ordered Hf0.5Zr2.5Ru2(110) surface (P4/mmm), film thickness 9.1 Å; HSE06 (remark: doubtful: it includes the strain energy of another functional's geometry); surface formation energy 2.12 J m⁻²
CoCuSnBi (P3m1), neutral Cu vacancy, 36-atom supercell; r2SCAN+SOC; density of electronic states g(E) within roughly 0.4 eV on either side of the Fermi level 0.636 states/eV per atom